DFT results

Li₅Ti₃S₈ [R-3m]
functional: r²SCAN
remark: the magnetic order is undecided
maximum local magnetic moment: 0.28 Bohr magnetons
magnetisation μ0M: 0.05 T
absolute spin polarisation at the Fermi level: 93 %
energetic preference for ferromagnetism over the lowest-lying alternative ordering: 1 meV per magnetic atom